Calculated properties

compound; system; theory; remark; result
Si–Si bond rupture on H₂O attack in aqueous medium (silicon represented by the cluster SiF3–SiH2SiH3); associative reaction in pure water with 3 more waters included explicitly; DLPNO-CCSD(T)/CBS//B3LYP-D4 plus ωB97M-V/SMD solvation; this method missed its lab check; "reactant-complex free energy at 25 °C, referenced to the free reactants 24.8 kJ/mol; Gibbs energy of activation for TS1 measured from the separated reactants (Si-O formation and H transfer, 25 °C) 54.2 kJ/mol; Gibbs free energy of the intermediate (adduct) relative to the separated reactants at 25 °C 22.0 kJ/mol; Gibbs free energy of TS2 (Si–Si cleavage with 3 H transfers) relative to the separated reactants at 25 °C 101.1 kJ/mol; relative free energy of the product complex (PC) at 25 °C, with the sum of the isolated reactants set to zero -81.0 kJ/mol"
Si-C scission of SiF3-CH2F by OH⁻ in water, modelling a low-k film before or after plasma exposure; 3 additional explicit water molecules, 1 M etchant, associative mechanism; DLPNO-CCSD(T)/CBS//B3LYP-D4 plus ωB97M-V/SMD solvation; this method missed its lab check; "reactant-complex free energy at 25 °C, referenced to the free reactants 30.5 kJ/mol; Gibbs free energy of the intermediate (adduct) relative to the separated reactants at 25 °C -79.8 kJ/mol; ΔG of TS2 relative to the separated reactants (Si–O formation, Si–C cleavage and H transfer, 25 °C) 65.8 kJ/mol; relative free energy of the product complex (PC) at 25 °C, with the sum of the isolated reactants set to zero -186.8 kJ/mol"
Si-Si bond-breaking attack of HF2⁻(aq) on the Si(SiH3)(OH)2-SiH3 cluster model of silicon; no added explicit waters, c(etchant) = 1 mol dm⁻³, via an associative pathway; r2SCAN-D4/SMD//B3LYP-D4; "this method missed its lab check; with so few waters the separated reactants lie too high, so the etchant seems too reactive"; "reactant-complex free energy at 25 °C, referenced to the free reactants -12.2 kJ/mol; Gibbs free energy of the first transition state (Si-F bond formation) relative to the separated reactants at 25 °C 23.8 kJ/mol; Gibbs free energy of the intermediate (adduct) relative to the separated reactants at 25 °C 10.6 kJ/mol; Gibbs free energy of TS2 (Si–Si cleavage with 2 H transfers) relative to the separated reactants at 25 °C 32.8 kJ/mol; relative free energy of the product complex (PC) at 25 °C, with the sum of the isolated reactants set to zero -129.7 kJ/mol"
oxidative attack of aqueous H2O2, together with HCl, on the Ge–Si bond of the SiGe model cluster Ge(OH)3-SiH3; stepwise oxidation mechanism, with 3 additional explicit waters, etchant as a preformed complex at 1 M; r2SCAN-D4/SMD//B3LYP-D4; this method missed its lab check; "reactant-complex free energy at 25 °C, referenced to the free reactants 3.8 kJ/mol; Gibbs energy of the first intermediate relative to the separated reactants (with the bond broken and nothing in its place, 25 °C) -23.3 kJ/mol; free energy of the second transition state (Si-O bond formation with 2 hydrogen transfers) with respect to the isolated reactants at 25 °C 18.7 kJ/mol; ΔG of IM2 relative to isolated reactants at 25 °C (bond broken, vacated site empty) 3.4 kJ/mol; relative Gibbs energy of intermediate 3 (separated reactants = 0), bond broken and nothing in its place, 25 °C -21.7 kJ/mol; Gibbs energy of the fourth transition state relative to the separated reactants (Ge-O forms, O-O breaks and 2 H transfers, 25 °C) -1.4 kJ/mol"
aqueous-phase scission of the silicon–oxygen bond in SiF3-OSiF3 (a molecular model for SiO2) by H3PO4; 3 additional explicit water molecules, 1 M etchant, associative mechanism; LC-ωPBE-D3(BJ)/SMD//B3LYP-D4; this method missed its lab check; "reactant-complex free energy at 25 °C, referenced to the free reactants 19.7 kJ/mol; Gibbs energy of activation for TS1 measured from the separated reactants (Si-O formation and H transfer, 25 °C) 18.2 kJ/mol; G(first intermediate, adduct) − G(separated reactants) at 25 °C -3.2 kJ/mol; relative free energy of TS2 at 25 °C (Si-O bond formation, separated reactants taken as zero) 17.5 kJ/mol; G(INT2, adduct) − G(separated reactants) at 25 °C -9.3 kJ/mol; ΔG of TS3 vs. separated reactants (Si-O bond breaking, 2 H transfers, 25 °C) 31.0 kJ/mol"
H2O2/HF(aq) oxidation of SiH3-H (Si-H bond); 3 more explicit waters, c(etchant) = 1 mol/L, etchant preassembled, oxidation in one step; ωB97M-V/C-PCM//B3LYP-D4; this method missed its lab check; "reactant-complex free energy at 25 °C, referenced to the free reactants 30.4 kJ/mol; relative Gibbs free energy of the TS (separated reactants = 0, 25 °C, forms Si-O and H-O, breaks Si-H and O-O, transfers 4 H) 143.6 kJ/mol; relative free energy of the product complex (PC) at 25 °C, with the sum of the isolated reactants set to zero -402.9 kJ/mol"
aqueous reaction in which a water molecule, assisted by NH3, cleaves the Si-H bond of SiF3-H; 3 additional explicit water molecules, 1 M etchant, associative mechanism; ωB97M-V/C-PCM//B3LYP-D4; this method missed its lab check; "reactant-complex free energy at 25 °C, referenced to the free reactants 39.0 kJ/mol; G(first intermediate, adduct) − G(separated reactants) at 25 °C -34.8 kJ/mol; relative free energy of TS2 at 25 °C (Si-O bond formation, separated reactants taken as zero) -0.4 kJ/mol; G(INT2, adduct) − G(separated reactants) at 25 °C -5.5 kJ/mol; Gibbs energy of the third transition state relative to the separated reactants (Si-H breaks and 3 H transfers, 25 °C) 59.5 kJ/mol; relative free energy of the product complex (PC) at 25 °C, with the sum of the isolated reactants set to zero -127.0 kJ/mol"
the aqueous cleavage of the Al-P bond of Al(OH)2(H2O)-PH2 (a cluster model of AlP) by acid hydrolysis with H3O⁺; 3 further explicit waters, etchant at 1 mol/L, hydrolysis; PBE0-D3(BJ)/SMD//B3LYP-D4; "this method missed its lab check; includes the metal's uptake of water; the metal may hold too few waters"; "reactant-complex free energy at 25 °C, referenced to the free reactants -17.4 kJ/mol; Gibbs energy of TS1 with respect to the separated reactants at 25 °C, step with 2 H transfers 13.9 kJ/mol; relative Gibbs free energy of the intermediate at 25 °C (bond not yet cleaved, nothing new on the metal centre apart from water, separated reactants = 0) -56.8 kJ/mol; relative free energy of the product complex (PC) at 25 °C, with the sum of the isolated reactants set to zero -81.6 kJ/mol"
the aqueous cleavage of the Si-O bond of SiF3-OAl(OH)3⁻ (a cluster model of a silicate of Al) by HF; 3 further explicit waters, etchant at 1 mol/L, associative path; LC-ωPBE-D3(BJ)/SMD//B3LYP-D4; "this method missed its lab check; includes the metal's uptake of water; the metal may hold too few waters; forms with a further bridge, which can be much lower, were left out"; "reactant-complex free energy at 25 °C, referenced to the free reactants 1.8 kJ/mol; Gibbs free energy of the first transition state (Si-F bond formation) relative to the separated reactants at 25 °C 23.4 kJ/mol; G(first intermediate, adduct) − G(separated reactants) at 25 °C -8.8 kJ/mol; relative Gibbs energy of TS2 (2 H transfers, 25 °C, separated reactants = 0) 5.1 kJ/mol; G(INT2, adduct) − G(separated reactants) at 25 °C -0.7 kJ/mol; free-energy change at 25 °C on going from the isolated reactants to the third transition state (formation of the Si-O bond) 12.7 kJ/mol"
F⁻ attack on an Y(OH)F(H2O)-OY(OH)2(H2O) cluster representing Y2O3 with Y–O bond rupture in aqueous medium; extra explicit waters: 3, etchant: 1 M, path: new group binds to the metal first; ωB97M-V/C-PCM//B3LYP-D4; "this method missed its lab check; includes the metal's uptake of water; the metal may hold too few waters; forms with a further bridge, which can be much lower, were left out"; "reactant-complex free energy at 25 °C, referenced to the free reactants -121.3 kJ/mol; Gibbs free energy of the first transition state (Y-F bond formation) relative to the separated reactants at 25 °C -98.3 kJ/mol; relative free energy of the product complex (PC) at 25 °C, with the sum of the isolated reactants set to zero -105.6 kJ/mol"
the aqueous cleavage of the Mo-O bond of MoO2(OH)-OMoO2OH (a cluster model of MoO3) by H2O2 (keeping its O-O bond); 3 further explicit waters, etchant at 1 mol/L, a path on which the metal first binds the new group; PBE0-D3(BJ)/SMD//B3LYP-D4; "this method missed its lab check; includes the metal's uptake of water; the metal may hold too few waters; forms with a further bridge, which can be much lower, were left out"; "reactant-complex free energy at 25 °C, referenced to the free reactants 3.6 kJ/mol; Gibbs free energy of the first transition state (Mo-O bond formation) relative to the separated reactants at 25 °C 11.7 kJ/mol; ΔG for forming the first intermediate, with the bond unbroken and a new non-water ligand on the metal, from the separate reactants at 25 °C 3.8 kJ/mol; ΔG of the second intermediate vs. separated reactants (bond intact, new ligand other than H2O on the metal, 25 °C) -32.7 kJ/mol; G(TS3, H transfer) − G(isolated reactants) at 25 °C 20.3 kJ/mol"
Si-Ge bond oxidation in an aqueous medium with H2O2 as the oxidizing agent (SiGe represented by a SiH2(GeH3)-GeH3 cluster); etchant 1 mol dm⁻³, 1 additional explicit solvent water, single-step oxidation; r2SCAN-D4/SMD//B3LYP-D4; this method missed its lab check; "reactant-complex free energy at 25 °C, referenced to the free reactants 27.7 kJ/mol; relative free energy of the TS (Si-Ge and O-O cleavage with Si-O and Ge-O formation, separated reactants = 0, 25 °C) 133.6 kJ/mol; relative free energy of the product complex (PC) at 25 °C, with the sum of the isolated reactants set to zero -388.5 kJ/mol"